DFT results

NiCu2Al (space group P4/mmm, no. 123) was studied in PET-OMat-S (machine-learned potential), where its cell volume per atom equals 11.9 Å^3/atom.

Mn3PtAs (space group P-4m2, no. 115) was studied in LDA, where its density of states within about 0.4 eV of the Fermi energy equals 1.149 states/eV per atom and its maximum local spin moment equals 2.439 μB.

Within PET-OMAD-S+D3(BJ) (machine-learned potential), SrLuAuSTe2 (space group Cmcm) (remark: without LO-TO splitting) is found to have an ω_max(Γ) of 255 cm⁻¹.

PtMn (space group Pm-3m, no. 221) was studied in PBEsol (remark: not the ground state; without LO-TO splitting), where its ω_max(Γ) equals 206 cm⁻¹.

Within LDA, Ga2Al4PNAs4 (space group Cm, no. 8) (under +3% shear between [001] and [010]) is found to have a strain energy of 2.942 meV atom⁻¹ and a τ of 1.616 GPa.

Within LDA (VWN), PtHgS2 (space group P3m1, no. 156) is found to have a calculated lowest direct band-gap energy E_dir of 1.010 eV.

Within HSE06, YLuAl6 (space group P-6m2, no. 187) is found to have a calculated band gap Eg of 0.00 eV.

Within r²SCAN+rVV10, molybdenum ditelluride (space group P-6m2, no. 187) (ε_biax = +2% in the (0001) plane) is found to have a lattice parameter along the a axis of 3.612 angstrom, a unit-cell parameter c of 7.781 angstrom, a mass per unit volume of 6.633 g/cm3, a mean nearest-neighbour distance of 2.737 angstrom, a minimum first-shell distance around Mo of 2.737 angstrom and a longest Mo–neighbour distance in the first coordination sphere of 2.737 angstrom. When unstrained MoTe2 (P63/mmc) is measured, the density is 7.7 g/cm³.

orthorhombic zinc silicon nitride was studied in r²SCAN+D3(BJ)-ATM, where its cell volume per atom equals 10.2 Å^3/atom.

Cu3SbS4 (space group P-43m, no. 215) (+1.2% uniaxial deformation along [111]) was studied in r2SCAN, where its lattice parameter along the a axis equals 5.382 angstrom, its mass per unit volume equals 4.693 g/cm3, its mean nearest-neighbour distance equals 2.310 angstrom, its minimum first-shell distance around Cu equals 2.286 angstrom, its longest Cu–neighbour distance in the first coordination sphere equals 2.293 angstrom and its mean transverse strain ε_trans equals -0.347 %. When unstrained Cu3SbS4 (famatinite, I-42m) is measured, the density is 4.66 g/cm³ (calculated from X-ray cell).

GaAl4N2P3 (space group I-4m2) (+1.6% biaxial strain in the (001) plane, other dimensions held) was studied in LDA, where its strain energy equals 6.660 meV atom⁻¹ and its average in-plane normal stress (+ tensile, − compressive) equals 4.277 GPa.

Within r2SCAN, β-Ga2O3 (space group C2/m) (-1.2% biaxial strain in the (100) plane) is found to have a static relative permittivity of 10.7. Measurements on unstrained Ga2O3 (C2/m) find a static permittivity of 9.93.

Within LDA, MgZrRuAu (space group P4mm, no. 99) is found to have a cell volume per atom of 16.7 Å^3/atom.

Within r2SCAN, LaScZn4 (space group P6/mmm, no. 191) is found to have a density of states within about 0.2 eV of the Fermi energy of 0.688 states/eV per atom, an intraband plasma frequency ωp (isotropic average) of 3.645 eV, a Drude plasma frequency for light polarized in the basal plane of 3.847 eV, an unscreened plasma frequency along c of 3.204 eV, an orientation-averaged ρλ product of 16.84 10⁻¹⁶ Ω m² and an ab-plane ρ × λ of 16.06 10⁻¹⁶ Ω m².

Within PBEsol, Sr2AlO3H (space group I4mm) is found to have a ΔHf of -2.51 eV atom⁻¹.

scandium aluminate (space group P2_1/m, no. 11) (ε_biax = +1.5% in the (100) plane) was studied in r2SCAN, where its strain energy equals 4.209 meV atom⁻¹ and its average in-plane normal stress (+ tensile, − compressive) equals 3.765 GPa.

Sb6S2Se2Te5 (space group C2/m, no. 12) was studied in r2SCAN, where its calculated band gap Eg equals 0.39 eV.

Within PET-OMAD-S (machine-learned potential), Al3N2P (space group I-4m2, no. 119) (remark: without LO-TO splitting) is found to have an ω_max(Γ) of 635 cm⁻¹.

Within r2SCAN, HfSi2C3 (space group P3m1, no. 156) is found to have a mass per unit volume of 6.176 g/cm3, a mean nearest-neighbour distance of 1.942 angstrom, a lattice parameter along the a axis of 3.227 angstrom, a unit-cell parameter c of 16.14 angstrom and a mean distance between the hafnium site and the 4 closest atoms of 2.104 angstrom.

Within r²SCAN50, ZnTl2SnAs4 (space group I-42m, no. 121) (remark: doubtful: the run may have ended in a false, metastable or unconverged electronic or spin state) is found to have a calculated band gap Eg of 0.55 eV.

NbMoSe3Te (space group P3m1) was studied in rVV10, where its ΔHf equals -0.55 eV atom⁻¹.

Within HLE16, BeCdSi2As4 (space group I-4, no. 82) is found to have a hole eff. mass (directional harmonic avg.) of 0.256 m₀.

Within r2SCAN, K2MoOBr5 (space group I4mm, no. 107) is found to have a cell volume per atom of 30.6 Å^3/atom.

Within G0W0+BSE, CaPbMo2O8 (space group I-4, no. 82) is found to have a binding energy E_bind of the lowest momentum-direct exciton of 0.835 eV, a lowest dipole-allowed exciton energy of 4.273 eV and an index of refraction at 589 nm (excitons included) of 2.218.

calcio-olivine (C2S) was studied in RS-DDH, where its calculated lowest direct band-gap energy E_dir equals 7.720 eV.

Pb3SnO6 (space group R-3, no. 148) (uniaxial [11-20] strain of +2%, laterally clamped) was studied in r2SCAN, where its static relative permittivity equals 60.4.

niobium diarsenide (space group C2/m, no. 12) (+3% biaxial strain parallel to (100), zero out-of-plane strain) was studied in N12, where its lowest q = 0 optical phonon frequency ν_opt (minus sign if imaginary) equals 123.6 cm⁻¹.

Y3ZnAlIn (space group I4/mmm, no. 139) was studied in r2SCAN, where its ΔHf equals -0.50 eV atom⁻¹.

Within HSE06, HfScZnGa (space group I-4m2, no. 119) (at the lattice parameters of HfTiZnGa) is found to have a lowest q = 0 optical phonon frequency ν_opt (minus sign if imaginary) of 153.7 cm⁻¹.

Within SevenNet-0 (machine-learned potential), BeZn3Te4 (space group P3m1) is found to have a lowest q = 0 optical phonon frequency ν_opt (minus sign if imaginary) of 32.86 cm⁻¹.

Al2TeSe4 (space group I4/m) (-3% uniaxial strain along [110]) was studied in PBEsol, where its lowest q = 0 optical phonon frequency ν_opt (minus sign if imaginary) equals 92.52 cm⁻¹, its mean electronic dielectric constant ε∞ equals 9.956 and its orientationally averaged refractive index in the long-wavelength limit equals 3.155.

Within PBEsol, La4Rh4PbSi3 (space group I4mm, no. 107) is found to have a cell volume per atom of 21.6 Å^3/atom.